Computed values

| formula | functional | remark | reaction energy (each species adsorbed separately) [eV] |
|---|---|---|---|
| the reaction HBr* → Br* + H* on Si-terminated tetragonal WSi2(112) | r2SCAN+rVV10//rev-vdW-DF2 | not checked against measurements | -2.10 |